{"formula": "Rb2SrCdI6", "sg": "R-3, rhombohedral", "xc": "r2SCAN+rVV10", "EFG tensor eigenvalue V_zz for Rb [×10²¹ V/m²]": 2.09, "Rb-site field-gradient asymmetry parameter": 0.00, "magnitude of the Rb quadrupole coupling constant [MHz]": 6.73, "highest Rb NQR frequency [MHz]": 3.37, "EFG tensor eigenvalue V_zz for Sr [×10²¹ V/m²]": 1.66, "Sr-site field-gradient asymmetry parameter": 0.00}
{"formula": "Ba4ONF2", "sg": "P2/m, monoclinic", "xc": "r²SCAN", "n(F 2p) per atom summed over filled states": 5.7, "centre of gravity of the occupied F 2p states with respect to the Fermi energy [eV]": -7.59}
{"formula": "V2Ru", "sg": "Cmcm", "xc": "r²SCAN", "heat of formation [eV atom⁻¹]": -0.36}
{"formula": "Sr2CaPt4Ga3", "sg": "P-4m2, tetragonal", "xc": "r²SCAN", "unscreened plasma frequency [eV]": 3.95, "rms electron group velocity at E_F [×10⁵ m/s]": 5.10, "figure of merit ρ_0λ [×10⁻¹⁶ Ω m²]": 17.1, "lowest free-carrier plasma energy [eV]": 3.44, "ħω_p (max) [eV]": 4.19, "electrical resistivity times electron mean free path (ρ·λ) for transport along the best axis [×10⁻¹⁶ Ω m²]": 14.7}
{"formula": "La3ThN4", "sg": "Cmmm, orthorhombic", "xc": "r²SCAN", "absorption cross section per unit volume of a small sphere in water from 400 to 700 nm [μm²/μm³]": 8.5, "absorption cross section per unit volume of a small sphere in water from 700 to 1350 nm [μm²/μm³]": 22}
{"formula": "CsLaMgTe3", "sg": "Cmcm, orthorhombic", "xc": "r2SCAN+rVV10", "tellurium 5s band centre (filled states only, valence band top at zero) [eV]": -9.82, "n(Te 5p) per atom summed over filled states": 4.9, "tellurium 5p band centre (filled states only, valence band top at zero) [eV]": -1.32}
{"formula": "NaNi2CoO6", "sg": "C2/m, monoclinic", "xc": "r2SCAN+U", "energy above the hull (EAH) [meV per atom]": 0.0, "crystallographic density D_x [g/cm³]": 4.37}
{"formula": "Y8GeAs3Se4", "sg": "R-3m", "xc": "r²SCAN", "heat of formation [eV atom⁻¹]": -1.91}
{"formula": "Ca3Al2P4", "sg": "C2/c, monoclinic", "xc": "r2SCAN shifted to the HSE06 gap", "long-wavelength index of refraction": 2.76, "optical permittivity ε_opt": 7.64, "optical constant n at 589 nm": 3.07, "Δn(λ → ∞)": 0.130, "Δn(589 nm)": 0.184, "direct absorption edge (α = 1 μm⁻¹) [eV]": 2.64}
{"formula": "Sc5CuZn4", "sg": "P4/mmm, tetragonal", "xc": "r²SCAN", "unscreened plasma frequency [eV]": 4.25, "rms electron group velocity at E_F [×10⁵ m/s]": 4.22, "figure of merit ρ_0λ [×10⁻¹⁶ Ω m²]": 12.1, "lowest free-carrier plasma energy [eV]": 3.81, "ħω_p (max) [eV]": 4.46, "electrical resistivity times electron mean free path (ρ·λ) for transport along the best axis [×10⁻¹⁶ Ω m²]": 11.2}
{"formula": "Sr8As5Te", "sg": "I-4, tetragonal", "xc": "r2SCAN+rVV10", "atomic volume [A^3/atom]": 30.6}
{"formula": "LaAu3Bi", "sg": "Cmcm", "xc": "r²SCAN", "EFG tensor eigenvalue V_zz for La [×10²¹ V/m²]": 2.22, "La-site field-gradient asymmetry parameter": 0.95, "magnitude of the La quadrupole coupling constant [MHz]": 11.0, "highest La NQR frequency [MHz]": 2.14, "EFG tensor eigenvalue V_zz for Bi [×10²¹ V/m²]": 25.2, "Bi-site field-gradient asymmetry parameter": 0.84}